[PBE] cubic Mo₆PtAl in Pm-3: density of states within about 0.4 eV of the Fermi level = 0.661 states/eV per atom
[optB86b-vdW] monoclinic ordered WSe₁.₅S₀.₅ in Cm, two-dimensional crystal, 2 ML (remark: doubtful): ionization potential = 5.4 eV
[LDA] triclinic ordered Sn₀.₃₇₅Si₀.₆₂₅ in P1, point defect As_Si (site 4 of 5), 1 in every 20 substituted: density of states within about 0.4 eV of the Fermi level = 0.216 states/eV per atom
[r²SCAN] ZrO2 in P42/nmc, neutral Zr interstitial, 24-atom cell, O-rich: defect formation energy = 14.7 eV
[LDA] trigonal MoSeTe in P-3m1, point defect Br_Te, ε_biaxial = +1.2%, strain plane (0001) in the ordered-cell basis, doping level 1/8 (remark: doubtful: it includes the strain energy of another functional's geometry): substitution energy = 0.2 eV
[LDA] cubic Si₄Ge₃C in P-43m, point defect Al_Si, 25% Al doping: density of states within about 0.4 eV of the Fermi level = 0.270 states/eV per atom
[PET-OMAD-S (machine-learned potential)] tetragonal ordered Ta₀.₇₅Nb₀.₂₅C in P4/mmm, neutral point defect V_Ta (site 2 of 2), 32-atom simulation cell, with respect to the elemental phases: defect formation energy = 4.3 eV
[r2SCAN+D3(BJ)] monoclinic niobium oxide diiodide in C2, two-dimensional crystal, number of layers: 1: energy of formation = -1.6 eV per atom
[r²SCAN] BeZnSe2 in R3m, neutral Be-on-Zn antisite, 28-atom cell, from the pure elements: defect formation energy = -0.3 eV
[LDA] tetragonal Cu₂Zn in I4/mmm: density of states within about 0.4 eV of the Fermi level = 0.277 states/eV per atom
[rev-vdW-DF2] monoclinic ordered W₀.₅Mo₀.₅O₃ in Pm, vanadium atom occupying a W lattice site, 1 in every 4 substituted: lattice constant a = 3.801 Å, lattice constant b = 3.727 Å, lattice constant c = 7.350 Å, mean distance from the doped site to its 5 nearest neighbours = 1.848 Å, change in volume per atom = -0.583 %
[EAM (force field)] orthorhombic Ni₂CuAg₃ in Amm2: shear modulus (Hill average) = 34.68 GPa, Young's modulus (Hill average) = 94.58 GPa, highest zone-centre vibration of the computed cell = 209.6 cm⁻¹, energy of mixing from NiCu2 and NiAg2 in the I4/mmm structure = 29.67 meV/atom, Poisson's ratio (Hill average) = 0.363, longitudinal speed of sound in a polycrystal = 4.122 km/s